Computed values

formula & symmetry & system & theory & remark & result & expt. \\
\hline
Li₈Nb₂O₉ (lithium niobium oxide) & P1̄, No. 2 & Co substituting for Li (Co_{Li}), 2i position, fractional coordinates 0.29, 0.63, 0.05 & DFT-HSE06 & further charges may be stable & (3+/2+) thermodynamic transition level above the valence band edge 0.78 eV; (3+/2+) thermodynamic transition level below the conduction band edge 4.16 eV; (2+/+) thermodynamic transition level above the valence band edge 1.85 eV; (2+/+) thermodynamic transition level below the conduction band edge 3.09 eV; (+/0) thermodynamic transition level above the valence band edge 4.01 eV; (+/0) thermodynamic transition level below the conduction band edge 0.93 eV & - \\
monoclinic MnSb₂S₄ & - & Mn_Sb–Sb_Mn double antisite, charge: 0 & r2SCAN+rVV10 & - & swap energy ΔE_swap for two nearby atoms 0.61 eV & - \\
SnS (tin sulfide) & Cmcm, No. 63 & (021) facet, S-terminated, with Sn beneath, from the bulk band edges & DFT-HSE06 & - & conduction band minimum below the vacuum level 4.31 eV & SnS (Pnma): electron affinity 3.65 eV (single crystal, 300 K, XPS and IPES) \\
ZnTa₂O₆ (zinc tantalum oxide) & Pbcn, No. 60 & (131) facet, terminated by 2 O, with O beneath & DFT-r2SCAN & - & occupied surface-state level above the bulk VBM 0.18 eV; isotropic surface stress f (tensile positive) 1.8 N/m & - \\